Simulation summary

CuNi (P-3m1, #164), on the lattice of NiPt by GGA-PBEsol -> ħω_p,c 4.856 eV, product of resistivity and electron mean free path, averaged over directions 8.621 10⁻¹⁶ Ω m², ρ_0λ within the basal plane 7.773 10⁻¹⁶ Ω m², (ρλ)_c 11.03 10⁻¹⁶ Ω m²